Simulation summary

Mg3Cd3S4Te2 in P3m1, neutral Cd vacancy (next to 3 S and 1 Te), 48-atom cell, from the pure elements / PBEsol+D3(BJ) (remark: doubtful: it includes the strain energy of another functional's geometry) / E_form 2.78 eV
TaRuPtPd in Pmmm, neutral Pd-on-Pt antisite, 32-atom cell, from the pure elements / BEEF-vdW (remark: doubtful: it includes the strain energy of another functional's geometry) / E_form 0.49 eV
Ti3Cu4Ge2 in #157, neutral Ge antisite on the Cu site (Ge_Cu) (12-fold site), 27-atom supercell, referenced to the pure elements / AM05 (remark: doubtful: it includes the strain energy of another functional's geometry) / E_form 0.02 eV
Ta5Si3N in P63/mcm, neutral Si vacancy, 36-atom cell, from the pure elements / PET-OMAD-S (machine-learned potential) / E_form 2.49 eV
Ca2LaCu4Ga2 in C2/m, neutral Ga vacancy, 27-atom cell, from the pure elements / r2SCAN / E_form 2.27 eV
Ge2Si in C2221, neutral Ge vacancy (site 1 of 3), 24-atom cell, Ge-rich / r2SCAN / E_form 2.89 eV
Tl2Cr2PbO8 in R-3m, neutral Cr-on-Tl antisite, 26-atom cell, from the pure elements / HSE06 (remark: doubtful: it includes the strain energy of another functional's geometry) / E_form -0.48 eV
ordered Mg0.4Cd0.6S0.2Se0.8 in #8, neutral missing Mg atom (v_Mg) (next to 3 S and 1 Se), 30-atom supercell, referenced to the pure elements / r2SCAN / E_form 5.86 eV
Ag3In5Sn in #8, neutral missing Ag atom (v_Ag) (next to 2 Ag, 6 In and 2 Sn), 27-atom supercell, referenced to the pure elements / MACE-MPA-0 (machine-learned potential) / E_form 0.12 eV
TaNbInC in #187, neutral Ta interstitial (Ta_i), 32-atom supercell, referenced to the pure elements / r2SCAN / E_form 6.70 eV
molybdenum oxytrichloride in #5, neutral missing O atom (v_O), 30-atom supercell, referenced to the pure elements / HSE06 (remark: doubtful: it includes the strain energy of another functional's geometry) / E_form 3.08 eV
SrIrGe3 in #107, neutral missing Ir atom (v_Ir), 25-atom supercell, referenced to the pure elements / vdW-DF2 (remark: doubtful: it includes the strain energy of another functional's geometry) / E_form 1.33 eV
AuSn3Sb in P1, neutral O interstitial, 30-atom cell, from the pure elements / HSE06 (remark: doubtful: it includes the strain energy of another functional's geometry) / E_form -1.35 eV
NbW2ReSe8 in Imm2, neutral Re-on-W antisite, 24-atom cell, from the pure elements / PET-OMAD-S+D3(BJ) (machine-learned potential) / E_form 1.09 eV
Ra2CuPoO6 in Fm-3m, neutral Po-on-Cu antisite, 40-atom cell, from the pure elements / r²SCAN+rVV10 (remark: doubtful: it includes the strain energy of another functional's geometry) / E_form -2.61 eV
La8As3P3N in #166, neutral missing La atom (v_La) (6-fold site), 30-atom supercell, referenced to the pure elements / r²SCAN+SOC (remark: doubtful: it includes the strain energy of another functional's geometry) / E_form 5.49 eV